DFT results

regular Si atom (as a self-trapping site) near the interface of SiO2 on Si3N4, 2.4 Å into the amorphous Si3N4 from interface 1, at a site bonded to 4 N, Fermi level at the VBM of amorphous Si3N4 by DFT-HSE06 (remark: one site in one model; not checked against measurements) => formation energy from the neutral site as built (charge 0) 0.00 eV, formation energy from the neutral site as built (charge -1) 3.37 eV, formation energy from the neutral site as built (charge -2) 7.56 eV
regular Si atom (as a self-trapping site) near the interface of SiO2 on Si(001) (model 4), 2.9 Å into the amorphous SiO2 from interface 1, at a site bonded to 4 O, Fermi level at the VBM of Si by DFT-HSE06 (remark: one site in one model; not checked against measurements) => formation energy from the neutral site as built (charge 0) 0.00 eV
regular Hf atom (as a self-trapping site) near the interface of amorphous HfO2 on amorphous In3GaZn2O8, 2.4 Å into the amorphous HfO2 from interface 1, at a site bonded to 6 O, Fermi level at the VBM of amorphous In3GaZn2O8 by DFT-r2SCAN (remark: one site in one model; includes a wider rearrangement of the stack; not converged with the cell's size; not checked against measurements) => formation energy from the neutral site as built (charge +2) 0.95 eV
regular Si atom (as a self-trapping site) near the interface of La-doped HfO2/SiO2 on Si(001), 1.6 Å into the amorphous SiO2 from interface 2, the first interface of SiO2 with HfO2, at a site bonded to 4 O, Fermi level at the VBM of Si by DFT-r2SCAN (remark: one site in one model; not checked against measurements) => formation energy from the neutral site as built (charge 0) 0.00 eV
a regular O atom (as a self-trapping site) near the interface of amorphous HfO2 on amorphous InGaZn4O7, 3.7 Å into the amorphous HfO2 from interface 1, at a site bonded to 2 Hf, Fermi level at the VBM of amorphous InGaZn4O7 by HISS (remark: one site in one model; not checked against measurements) => formation energy from the neutral site as built (charge +2) -3.27 eV, formation energy from the neutral site as built (charge +1) -1.63 eV, formation energy from the neutral site as built (charge 0) 0.00 eV